Task: estimate the ωB97M-V/SMD//B3LYP-D4 with 12 explicit outer waters and a learned potential's vibrations result for the aqueous conversion of [Ge(C6H4O2)(H2O)] (trigonal pyramidal, singlet, ligand bound by 2 phenolic O) to [Ge(C6H4O2)(H2O)2] (seesaw, singlet, ligand bound by 2 phenolic O) (balanced by liquid water; ligand, in any protonation state: catecholate) (remark: not checked against measurements; unsure by about 10 kJ/mol).
Answer: standard free energy change ΔG° at 25 °C 30.0 kJ/mol

Task: estimate the PBE0-D3(BJ)/SMD//B3LYP-D4 with no outer waters result for the aqueous conversion of [Zr(C2H5O2)(OH)(H2O)5]²⁺ (distorted capped octahedral, singlet, ligand bound by 1 alcohol O, protonated at alcohol O) to [Zr(C2H5O2)(OH)(H2O)4]²⁺ (octahedral, singlet, ligand bound by 1 alcohol O, protonated at alcohol O) (balanced by liquid water; ligand, in any protonation state: ethylene glycol) (remark: not checked against measurements).
Answer: standard free energy change ΔG° at 25 °C -6.9 kJ/mol

Q: What does PBE0-D3(BJ)/SMD//B3LYP-D4 with no outer waters give for the aqueous conversion of [Ce(C4H5O6)(H2O)6]²⁺ (square antiprismatic, doublet, ligand bound by 1 alcohol OH and 1 carboxyl O, protonated at alcohol O, carboxyl O and coordinated alcohol O) to [Ce(C4H5O6)(H2O)6]²⁺ (capped square antiprismatic, doublet, ligand bound by 2 alcohol OH and 1 carboxyl O, protonated at carboxyl O and coordinated alcohol O ×2) (ligand, in any protonation state: L-tartrate) (remark: not checked against measurements)?
A: The standard free energy change ΔG° at 25 °C is 10.0 kJ/mol.

Task: estimate the PBE0-D3(BJ)/SMD//B3LYP-D4 with no outer waters result for the aqueous conversion of [Sn(HSO4)(H2O)4]⁺ (roughly square pyramidal, singlet, ligand bound by 1 sulfuryl O, protonated at sulfuryl O) to [Sn(HSO4)(H2O)3]⁺ (seesaw, singlet, ligand bound by 1 sulfuryl O, protonated at sulfuryl O) (balanced by liquid water; ligand, in any protonation state: sulfate) (remark: not checked against measurements).
Answer: standard free energy change ΔG° at 25 °C -8.1 kJ/mol

Q: What does PBE0-D3(BJ)/SMD//B3LYP-D4 with no outer waters give for the aqueous conversion of [WF4(OH)(H2O)]⁻ (octahedral, triplet) to [WF4(OH)(H2O)]⁻ (octahedral, singlet) (remark: not checked against measurements)?
A: The standard free energy change ΔG° at 25 °C is 86.6 kJ/mol.

Q: What does ωB97M-V/SMD//B3LYP-D4 with no outer waters give for the aqueous conversion of [WO2(C2H3O2)(OH)(H2O)2] (distorted octahedral, singlet, ligand bound by 1 carboxyl O) to [WO2(C2H3O2)(OH)(H2O)] (octahedral, singlet, ligand bound by 2 carboxyl O) (balanced by liquid water; ligand, in any protonation state: acetate) (remark: not checked against measurements)?
A: The standard free energy change ΔG° at 25 °C is -6.4 kJ/mol.

Task: estimate the PBE0-D3(BJ)/SMD//B3LYP-D4 with no outer waters result for the aqueous conversion of [Y(C4H3O6)(H2O)6] (capped square antiprismatic, singlet, ligand bound by 1 alcohol O and 2 carboxyl O, protonated at alcohol O) to [Y(C4H3O6)(H2O)4] (capped trigonal prismatic, singlet, ligand bound by 1 alcohol O and 2 carboxyl O, protonated at alcohol O) (balanced by liquid water; ligand, in any protonation state: L-tartrate) (remark: not checked against measurements).
Answer: standard free energy change ΔG° at 25 °C -19.8 kJ/mol

Task: estimate the LC-ωPBE-D3(BJ)/SMD//B3LYP-D4 with no outer waters result for the aqueous conversion of [AsO(C2H3O2)2(OH)2]⁻ (trigonal bipyramidal, singlet, ligand bound by 2 carboxyl O) to [AsO2(C2H3O2)2]⁻ (tetrahedral, singlet, ligand bound by 2 carboxyl O) (balanced by liquid water; ligand, in any protonation state: acetate) (remark: not checked against measurements).
Answer: standard free energy change ΔG° at 25 °C 11.5 kJ/mol

Task: estimate the PBE0-D3(BJ)/SMD//B3LYP-D4 with no outer waters result for the aqueous conversion of [TeO(C2H5NO2)(OH)2] (seesaw, singlet, ligand bound by 1 carboxyl O, protonated at amine N) to [TeO(C2H4NO2)(OH)] (seesaw, singlet, ligand bound by 1 amine N and 1 carboxyl O) (balanced by liquid water; ligand, in any protonation state: glycinate) (remark: not checked against measurements).
Answer: standard free energy change ΔG° at 25 °C 19.0 kJ/mol

Task: estimate the LC-ωPBE-D3(BJ)/SMD//B3LYP-D4 with no outer waters result for the aqueous conversion of [Ce(CO3)(H2O)7]⁺ (capped square antiprismatic, doublet, ligand bound by 2 O) to [Ce(CO3)(H2O)6]⁺ (dodecahedral, doublet, ligand bound by 2 O) (balanced by liquid water; ligand, in any protonation state: carbonate) (remark: not checked against measurements).
Answer: standard free energy change ΔG° at 25 °C -6.8 kJ/mol

Q: What does PBE0-D3(BJ)/SMD//B3LYP-D4 with no outer waters give for the aqueous conversion of [Ce(CHO2)(H2O)7]²⁺ (dodecahedral, doublet, ligand bound by 1 carboxyl O) to [Ce(CHO2)(H2O)7]²⁺ (capped square antiprismatic, doublet, ligand bound by 2 carboxyl O) (ligand, in any protonation state: formate) (remark: not checked against measurements)?
A: The standard free energy change ΔG° at 25 °C is 8.8 kJ/mol.

Task: estimate the ωB97M-V/SMD//B3LYP-D4 with 12 explicit outer waters and a learned potential's vibrations result for the aqueous conversion of [Ce(C2H3O3)(H2O)7]²⁺ (dodecahedral, doublet, ligand bound by 1 carboxyl O, protonated at alcohol O) to [Ce(C2H3O3)(H2O)8]²⁺ (tricapped trigonal prismatic, doublet, ligand bound by 1 carboxyl O, protonated at alcohol O) (balanced by liquid water; ligand, in any protonation state: glycolate) (remark: not checked against measurements; unsure by about 10 kJ/mol).
Answer: standard free energy change ΔG° at 25 °C 19.0 kJ/mol

Task: estimate the LC-ωPBE-D3(BJ)/SMD//B3LYP-D4 with no outer waters result for the aqueous conversion of [Ca(C2H3O2)(OH)(H2O)4] (distorted capped octahedral, singlet, ligand bound by 2 carboxyl O) to [Ca(C2H3O2)(OH)(H2O)5] (capped trigonal prismatic, singlet, ligand bound by 1 carboxyl O) (balanced by liquid water; ligand, in any protonation state: acetate) (remark: not checked against measurements).
Answer: standard free energy change ΔG° at 25 °C 8.3 kJ/mol

Task: estimate the r2SCAN-D4/SMD//B3LYP-D4 with no outer waters result for the aqueous conversion of [Ca(C6H5O7)(OH)(H2O)3]²⁻ (distorted capped trigonal prismatic, singlet, ligand bound by 1 alcohol OH and 2 carboxyl O, protonated at coordinated alcohol O) to [Ca(C6H5O7)(OH)(H2O)2]²⁻ (octahedral, singlet, ligand bound by 1 alcohol OH and 2 carboxyl O, protonated at coordinated alcohol O) (balanced by liquid water; ligand, in any protonation state: citrate) (remark: not checked against measurements).
Answer: standard free energy change ΔG° at 25 °C 20.9 kJ/mol

Q: What does ωB97M-V/SMD//B3LYP-D4 with no outer waters give for the aqueous conversion of [SbBr(OH)2(H2O)] (seesaw, singlet) to [SbBr(OH)2] (trigonal pyramidal, singlet) (mass-balanced with liquid-phase water) (remark: not checked against measurements)?
A: The standard free energy change ΔG° at 25 °C is -6.6 kJ/mol.

Task: estimate the ωB97M-V/SMD//B3LYP-D4 with no outer waters result for the aqueous conversion of [CuI2(H2O)]⁻ (distorted trigonal planar, singlet) to [CuI2(H2O)2]⁻ (tetrahedral, singlet) (mass-balanced with liquid-phase water) (remark: not checked against measurements).
Answer: standard free energy change ΔG° at 25 °C 13.5 kJ/mol

Q: What does PBE0-D3(BJ)/SMD//B3LYP-D4 with no outer waters give for the aqueous conversion of [Sr(C6H5O2)(H2O)7]⁺ (square antiprismatic, singlet, ligand bound by 1 phenolic O, protonated at phenolic O) to [Sr(C6H5O2)(H2O)5]⁺ (pentagonal bipyramidal, singlet, ligand bound by 1 phenolic O and 1 phenolic OH, protonated at coordinated phenolic O) (balanced by liquid water; ligand, in any protonation state: catecholate) (remark: not checked against measurements)?
A: The standard free energy change ΔG° at 25 °C is -3.5 kJ/mol.

Task: estimate the PBE0-D3(BJ)/SMD//B3LYP-D4 with no outer waters result for the aqueous conversion of [Cr(C2H8N2)2(H2O)2]³⁺ (octahedral, quartet, ligand bound by 4 amine N) to [Cr(C2H9N2)2(OH)2(H2O)2]³⁺ (octahedral, quartet, ligand bound by 2 amine N, protonated at amine N ×2) (balanced by liquid water; ligand, in any protonation state: ethylenediamine) (remark: not checked against measurements).
Answer: standard free energy change ΔG° at 25 °C 27.6 kJ/mol

Q: What does PBE0-D3(BJ)/SMD//B3LYP-D4 with no outer waters give for the aqueous conversion of [WO2(C6H4O2)2]²⁻ (distorted octahedral, singlet, ligand bound by 4 phenolic O) to [WO2(C6H4O2)(C6H5O2)(OH)]²⁻ (octahedral, singlet, ligand bound by 3 phenolic O, protonated at phenolic O) (balanced by liquid water; ligand, in any protonation state: catecholate) (remark: not checked against measurements)?
A: The standard free energy change ΔG° at 25 °C is 26.5 kJ/mol.

Q: What does ωB97M-V/SMD//B3LYP-D4 with 12 explicit outer waters and a learned potential's vibrations give for the aqueous conversion of [Te(HO2)2(OH)2(H2O)] (square pyramidal, singlet, ligand bound by 2 O, protonated at O ×2) to [Te(HO2)2(OH)2] (seesaw, singlet, ligand bound by 2 O, protonated at O ×2) (balanced by liquid water; ligand, in any protonation state: peroxide) (remark: not checked against measurements; unsure by about 10 kJ/mol)?
A: The standard free energy change ΔG° at 25 °C is 0.0 kJ/mol.

Q: What does LC-ωPBE-D3(BJ)/SMD//B3LYP-D4 with no outer waters give for the aqueous conversion of [Zn(C6H18N4)(H2O)2]²⁺ (distorted octahedral, singlet, ligand bound by 4 amine N) to [Zn(C6H18N4)(H2O)]²⁺ (trigonal bipyramidal, singlet, ligand bound by 4 amine N) (balanced by liquid water; ligand, in any protonation state: triethylenetetramine) (remark: not checked against measurements)?
A: The standard free energy change ΔG° at 25 °C is -14.3 kJ/mol.

Q: What does r2SCAN-D4/SMD//B3LYP-D4 with no outer waters give for the aqueous conversion of [La(C6H4O2)2(H2O)5]⁻ (distorted capped square antiprismatic, singlet, ligand bound by 4 phenolic O) to [La(C6H4O2)2(H2O)5]⁻ (dodecahedral, singlet, ligand bound by 3 phenolic O) (ligand, in any protonation state: catecholate) (remark: not checked against measurements)?
A: The standard free energy change ΔG° at 25 °C is 7.3 kJ/mol.

Task: estimate the ωB97M-V/SMD//B3LYP-D4 with no outer waters result for the aqueous conversion of [V(C2H6O7P2)(H2O)4]⁺ (octahedral, triplet, ligand bound by 2 phosphoryl O, protonated at alcohol O and phosphoryl O ×2) to [V(C2H6O7P2)(H2O)5]⁺ (octahedral, triplet, ligand bound by 1 phosphoryl O, protonated at alcohol O and phosphoryl O ×2) (balanced by liquid water; ligand, in any protonation state: 1-hydroxyethane-1,1-diphosphonate) (remark: not checked against measurements).
Answer: standard free energy change ΔG° at 25 °C 24.7 kJ/mol

Task: estimate the r2SCAN-D4/SMD//B3LYP-D4 with no outer waters result for the aqueous conversion of [FeBr(H2O)5]⁺ (octahedral, quintet) to [FeBr(H2O)4]⁺ (trigonal bipyramidal, quintet) (balanced by liquid water) (remark: not checked against measurements).
Answer: standard free energy change ΔG° at 25 °C 8.2 kJ/mol

Task: estimate the LC-ωPBE-D3(BJ)/SMD//B3LYP-D4 with no outer waters result for the aqueous conversion of [Ti(SO4)(H2O)5]⁺ (octahedral, doublet, ligand bound by 1 sulfuryl O) to [Ti(HSO4)(OH)(H2O)4]⁺ (octahedral, doublet, ligand bound by 1 sulfuryl O, protonated at sulfuryl O) (balanced by liquid water; ligand, in any protonation state: sulfate) (remark: not checked against measurements).
Answer: standard free energy change ΔG° at 25 °C 15.8 kJ/mol

Q: What does LC-ωPBE-D3(BJ)/SMD//B3LYP-D4 with no outer waters give for the aqueous conversion of [Fe(C2H4NO2)(OH)(H2O)3] (octahedral, quintet, ligand bound by 1 amine N and 1 carboxyl O) to [Fe(C2H4NO2)(OH)(H2O)2] (trigonal bipyramidal, quintet, ligand bound by 1 amine N and 1 carboxyl O) (balanced by liquid water; ligand, in any protonation state: glycinate) (remark: not checked against measurements)?
A: The standard free energy change ΔG° at 25 °C is -8.4 kJ/mol.

Q: What does ωB97M-V/SMD//B3LYP-D4 with no outer waters give for the aqueous conversion of [Sn(C6H4O7)(H2O)]²⁻ (distorted seesaw, singlet, ligand bound by 1 alcohol O and 2 carboxyl O) to [Sn(C6H5O7)(OH)]²⁻ (seesaw, singlet, ligand bound by 1 alcohol OH and 2 carboxyl O, protonated at coordinated alcohol O) (balanced by liquid water; ligand, in any protonation state: citrate) (remark: not checked against measurements)?
A: The standard free energy change ΔG° at 25 °C is 25.2 kJ/mol.

Q: What does LC-ωPBE-D3(BJ)/SMD//B3LYP-D4 with no outer waters give for the aqueous conversion of [MoO2(C2HO4)2(C2O4)]²⁻ (distorted octahedral, singlet, ligand bound by 4 carboxyl O, protonated at carboxyl O ×2) to [MoO(C2O4)3]²⁻ (pentagonal bipyramidal, singlet, ligand bound by 6 carboxyl O) (balanced by liquid water; ligand, in any protonation state: oxalate) (remark: not checked against measurements)?
A: The standard free energy change ΔG° at 25 °C is 20.8 kJ/mol.

Q: What does PBE0-D3(BJ)/SMD//B3LYP-D4 with no outer waters give for the aqueous conversion of [Ta(C2O4)2(OH)2(H2O)]⁻ (pentagonal bipyramidal, singlet, ligand bound by 4 carboxyl O) to [Ta(C2O4)2(OH)2]⁻ (octahedral, singlet, ligand bound by 4 carboxyl O) (balanced by liquid water; ligand, in any protonation state: oxalate) (remark: not checked against measurements)?
A: The standard free energy change ΔG° at 25 °C is -18.6 kJ/mol.

Task: estimate the r2SCAN-D4/SMD//B3LYP-D4 with no outer waters result for the aqueous conversion of [Zr(C2H4NO2)(OH)(H2O)4]²⁺ (pentagonal bipyramidal, singlet, ligand bound by 1 O on N and 1 carbonyl O, protonated at amide N) to [Zr(C2H4NO2)(OH)(H2O)5]²⁺ (dodecahedral, singlet, ligand bound by 1 O on N and 1 carbonyl O, protonated at amide N) (balanced by liquid water; ligand, in any protonation state: acetohydroxamate) (remark: not checked against measurements).
Answer: standard free energy change ΔG° at 25 °C 18.0 kJ/mol

Q: What does ωB97M-V/SMD//B3LYP-D4 with no outer waters give for the aqueous conversion of [Pb(C2H3O2)(OH)(H2O)] (roughly seesaw, singlet, ligand bound by 2 carboxyl O) to [Pb(C2H3O2)(OH)] (trigonal pyramidal, singlet, ligand bound by 2 carboxyl O) (balanced by liquid water; ligand, in any protonation state: acetate) (remark: not checked against measurements)?
A: The standard free energy change ΔG° at 25 °C is -1.7 kJ/mol.

Task: estimate the LC-ωPBE-D3(BJ)/SMD//B3LYP-D4 with no outer waters result for the aqueous conversion of [Sn(C3H2O4)2]²⁻ (seesaw, singlet, ligand bound by 4 carboxyl O) to [Sn(C3H2O4)2(H2O)]²⁻ (seesaw, singlet, ligand bound by 3 carboxyl O) (balanced by liquid water; ligand, in any protonation state: malonate) (remark: not checked against measurements).
Answer: standard free energy change ΔG° at 25 °C 27.1 kJ/mol